First-principles data

1. α-cristobalite SiO2(101) with 4.9 OCH3 per nm², S atom (in C2H5S; bonded to C, and to C of the surface; accepting an H bond from O) of reacted EtSH (split into C3H8S (with CH3 from the slab, with no bond to the surface) and H (on O)), coverage 0.61 per nm²: r2SCAN+rVV10 (remark: other products may be lower) sulfur–carbon bond length 1.82 Å, S–C bond length to the surface 1.80 Å, H···acceptor distance of the hydrogen bond accepted from O 2.12 Å, z − z(top heavy atom of the adsorbate-free surface) 1.3 Å